gold in place of an nickel atom in amorphous Ni$_{60}$Nb$_{40}$, averaged over sites by r²SCAN (remark: this method missed its lab check; a learned potential made the glass; only 2 sites gave a value; sites were chosen for an easy hop of the host's atom) → activation energy of the vacancy hop relative to Ni's own (barrier difference less binding) -0.41 eV